DFT results

* HfAuAl [P-62m]: r2SCAN volume 18.2 Å³ per atom
* Ag4Al5 [I4/mmm]: PBEsol volume 16.3 Å³ per atom
* TaNbGe4 [C2/m]: PET-OMat-S (machine-learned potential) volume 16.6 Å³ per atom
* Nb8Pd [I4/mmm]: PBEsol volume 17.2 Å³ per atom
* Cd3S2O [Cc]: r2SCAN volume 21.8 Å³ per atom
* V6GaN [R-3]: SevenNet-0 (machine-learned potential) volume 12.8 Å³ per atom
* V2FePt3 [Cmmm]: PBEsol (remark: not the ground state) volume 13.5 Å³ per atom
* Li2CuSbS4 [Pc]: PET-OMAD-S (machine-learned potential) volume 20.6 Å³ per atom
* Mg4HfZr3Ni8 [I4/mmm]: PET-OMat-S (machine-learned potential) volume 15.3 Å³ per atom
* chalcopyrite GaAlAs2: PBEsol volume 22.8 Å³ per atom
* Zn2SnSe3S [Cm]: r2SCAN volume 24.7 Å³ per atom
* Zn2STe [I-42d]: PBEsol volume 23.2 Å³ per atom
* MgHgZn2Se4 [I-4]: LDA volume 24.2 Å³ per atom
* hexagonal ZnTiO3: HSE06 volume 10.4 Å³ per atom
* Ru5Rh [C2/m]: PBEsol volume 13.3 Å³ per atom
* PtAg5 [P-62m]: r2SCAN volume 16.9 Å³ per atom
* HfZrTiSe6 [Cm]: HSE06+D3 volume 24.6 Å³ per atom
* CuAg2Ni3O6 [C2/m]: PBEsol (remark: doubtful: it relaxed to a cell whose proportions differ from the given one's by over 8%) volume 10.8 Å³ per atom
* Au3Cu2 [C2/m]: r2SCAN volume 15.2 Å³ per atom
* HfTiO4 [I41md]: r2SCAN volume 11.4 Å³ per atom
* Ti2ZnAl3 [P63/mmc]: r2SCAN volume 15.5 Å³ per atom
* SrIr2Si2 [Fmmm]: r2SCAN volume 17.9 Å³ per atom
* WSSe [Pm]: r2SCAN+D3(BJ) volume 19.3 Å³ per atom
* V5Cr6MoGe4 [C2]: r2SCAN volume 12.6 Å³ per atom